Computed values

Crystal	Space group	System	Method	Remark	Result	experiment
NSbSiSn	P3m1, No. 156	pressurized to 4 GPa	r²SCAN	-	calculated band gap 0.00 eV	-
ordered Ge0.5Sn0.5O2	P2_1/c, No. 14	-	rigid-ion Morse (force field)	-	lowest optical phonon at the zone centre (negative if imaginary) 155.5 cm⁻¹	-
AlLuO8Ta2	P2, No. 3	-	MACE-MPA-0 (machine-learned potential)	-	shear modulus (Hill average) 63.51 GPa; Young's modulus (Hill average) 170.6 GPa; Poisson's ratio (Hill average) 0.344; longitudinal speed of sound in a polycrystal 5.670 km/s; transverse speed of sound in a polycrystal 2.768 km/s; elastic Debye temperature 409.5 K	-
ordered Mg0.2Zn0.8O	R-3m, No. 166	-	GGA-PBE	-	formation energy -1.58 eV/atom	-
PtS4Sn	P3m1, No. 156	-	LDA (VWN)	-	hole mass (harmonic mean over directions) 1.069 m_e	-
LaYO3	P-3m1	-	mBJ	-	hole mass (harmonic mean over directions) 9.033 m_e	-
ordered KCl0.5Br0.5	R-3m, No. 166	+0.5% equibiaxial strain in (0001)	r²SCAN+D3(BJ)	-	electron effective mass 0.41 m_e	-
ordered AlSb0.5As0.25P0.25	P-42m, No. 111	-	PET-MAD-S 1.6 (machine-learned potential)	-	lowest optical phonon at the zone centre (negative if imaginary) 68.12 cm⁻¹	-
ordered Ge0.2Si0.8C	R3m, No. 160	-	SevenNet-l3i5 (machine-learned potential)	without LO-TO splitting	highest zone-center phonon 868 cm-1	-
rocksalt germanium(II) selenide	-	-	GGA-PBEsol	-	lattice constant a 5.558 Å; density 5.865 g/cm³; mean distance to the nearest neighbour 2.779 Å	a = 5.73 Å (high-temperature cubic B1); GeSe (Pnma): density 5.6 g/cm³
Pb2TiSnO6	Pmm2	+1% biaxial strain in the (001) plane, other dimensions held	GGA-PBE	-	mean distance to the nearest neighbour 2.072 Å; shortest distance from Sn to its first shell of neighbours 2.036 Å; longest distance from Sn to its first shell of neighbours 2.241 Å	-
InBCO	-	sheet	PET-OMat-S (machine-learned potential)	-	lowest optical phonon at the zone centre (negative if imaginary) -110.7 cm⁻¹	-
cubic cadmium(II) selenide	F-43m, No. 216	-	PW91	without LO-TO splitting	highest zone-center phonon 164 cm-1	zone-centre TO phonon 169 cm⁻¹ (zincblende, 300 K)
FeO3Sc	R3c, No. 161	-	PET-OMat-S (machine-learned potential)	-	volume 11.2 Å³/atom	-
Ge3PbSi2	C222_1, No. 20	-	MACE-MPA-0 (machine-learned potential)	-	bulk modulus 53 GPa	-
Sn4Ge2Se3Te3	P3m1	+6.75% shear strain between [0001] and [11-20]	GGA-PBE	doubtful: the gap is so narrow that the bands may be crossed or inverted	calculated band gap 0.09 eV	-
Cu3GaN	Pm-3m, No. 221	-	PET-OMAD-S (machine-learned potential)	without LO-TO splitting	highest zone-center phonon 507 cm-1	-
S2Se4Zr3	P-3m1, No. 164	in the Pt3S2Se4 lattice	PBE+D3(BJ)	-	density of states within about 0.2 eV of the Fermi level 0.163 states/eV per atom	-
Al2Ir	P4/mmm, No. 123	-	RPBE	-	volume 17.6 Å³/atom	-
Cd2HgTe3	P3m1, No. 156	shear strain of +2.25% between the [1-100] and [11-20] directions	PBE0	-	calculated band gap 1.34 eV	-
ordered PbZr0.5Ti0.5O3	P4/mmm, No. 123	pressurized to 6 GPa	GGA-PBE	-	lattice constant a 4.053 Å; lattice constant c 8.024 Å; density 8.181 g/cm³; mean distance to the nearest neighbour 2.141 Å; shortest distance from Pb to its first shell of neighbours 2.778 Å; longest distance from Pb to its first shell of neighbours 2.927 Å	-
BSb	P-6m2	-	rev-vdW-DF2	-	elastic constant C44 5.67 GPa	-
Pt2Se6Ti	P-3m1, No. 164	under uniaxial strain of +2.4% in the [1-100] direction, other dimensions fixed	LDA	-	density of states within about 0.2 eV of the Fermi level 0.269 states/eV per atom	-
9R-ZnS	R3m	-	HSEsol	-	calculated smallest direct gap 3.378 eV	ZnS (β, F-43m): band gap 3.54 eV (300 K)
CoFe2	R32, No. 155	(0001) biaxial strain, ε∥ = -2.25%, ε⊥ = 0	GGA-PBEsol	-	density of states within about 0.2 eV of the Fermi level 1.333 states/eV per atom; mean in-plane stress, positive in tension -19.68 GPa	-
InSc2AlO6	R3	+1.5% biaxial strain in the (0001) plane	GGA-PBEsol	-	volume 11.2 Å³/atom	-
MnVZr	Imma, No. 74	-	GGA-PBEsol	-	density of states within about 0.2 eV of the Fermi level 0.838 states/eV per atom	-
ordered W0.25Mo0.75S2	Pmm2, No. 25	+1.5% equibiaxial strain in (010)	LDA	-	calculated band gap 0.63 eV	-
HfZrO4	Pmn21	-	r²SCAN	-	volume 12.6 Å³/atom	-
Bi3Te2Se	P3m1	-1.5% uniaxial strain along [1-100]	PBE+D3(BJ)	-	lattice constant a 4.305 Å; lattice constant c 23.50 Å; density 8.383 g/cm³; mean distance to the nearest neighbour 3.038 Å; shortest distance from Se to its first shell of neighbours 2.906 Å; longest distance from Se to its first shell of neighbours 3.097 Å	-
As2In3Sb	P3m1, No. 156	-	PET-OMAD-S (machine-learned potential)	without LO-TO splitting	highest zone-center phonon 206 cm-1	-
half-Heusler PtSbSc	-	-	GGA-PBEsol	-	bulk modulus 125 GPa	-